First-principles data

r²SCAN run on F4O2Rb2U (C2/m, monoclinic) finished: electron effective mass m_e* along the c direction = 30 m_0
r2SCAN+U run on CdF9Fe2Tl3 (C2, monoclinic) finished: effective mass of electrons at an angle of 23° to [101] = 0.46 m_0, effective electron mass in the b direction = 0.47 m_0, effective mass of electrons at an angle of 3° to [10−1] = 0.78 m_0